Simulation summary

* HfTi2Mo3N6 [P3m1, trigonal], +1.6% (0001) biaxial strain, out-of-plane dimension fixed: r2SCAN meta-GGA mean nearest-neighbour distance 2.185 Å, minimum distance from Ti to its nearest neighbors 2.130 Å, longest Ti bond length in the first coordination shell 2.164 Å